Crystal  System  Functional  Remark  Result
aqueous Si(OH)3-Ge(GeH3)3 + HF reaction (Si–Ge cleavage, SiGe cluster model)  3 further explicit waters, etchant at 1 mol/L, associative path  PBE0-D3(BJ)/SMD//B3LYP-D4  this method missed its lab check; ωB97M-V's barriers for Ge and SiGe are far above those from measured etch rates  Gibbs free energy barrier at 25 °C (largest rise from the reactants or any preceding minimum) 50.4 kJ mol⁻¹; log10 of the reaction rate per bond in 1/s from the Eyring equation at 25 °C with 1 M etchant 4.0
oxidation of the Ge–H bond in the SiGe cluster model GeH(SiH3)2–H by H2SO5 in aqueous solution  3 further explicit waters, etchant at 1 mol/L, its parts already together, one-step oxidation  PBE0-D3(BJ)/SMD//B3LYP-D4  this method missed its lab check; B3LYP-D4 and ωB97M-V disagree, so the saddle may be misplaced; ωB97M-V's barriers for Ge and SiGe are far above those from measured etch rates  Gibbs free energy barrier at 25 °C (largest rise from the reactants or any preceding minimum) 100.1 kJ mol⁻¹; log10 of the Eyring rate constant per bond (s⁻¹) at 25 °C and 1 M preassociated etchant -4.7
cleavage of the Si–N bond in the silicon nitride model cluster Si(NHSiH3)(NH2)2-NH2 by aqueous OH⁻ in the presence of N(CH3)4⁺  3 further explicit waters, etchant at 1 mol/L, its parts already together, associative path  PBE0-D3(BJ)/SMD//B3LYP-D4  this method missed its lab check; ωB97M-V's Si-N barriers are far below those from measured etch rates  Gibbs free energy barrier at 25 °C (largest rise from the reactants or any preceding minimum) 67.5 kJ mol⁻¹; log10 of the Eyring rate constant per bond (s⁻¹) at 25 °C and 1 M preassociated etchant 1.0
Si-H cleavage by HF(aq) in SiH2(OH)-H  3 further explicit waters, etchant at 1 mol/L, associative path  ωB97M-V/C-PCM//B3LYP-D4  this method missed its lab check  Gibbs free energy barrier at 25 °C (largest rise from the reactants or any preceding minimum) 68.0 kJ mol⁻¹; log10 of the reaction rate per bond in 1/s from the Eyring equation at 25 °C with 1 M etchant 0.9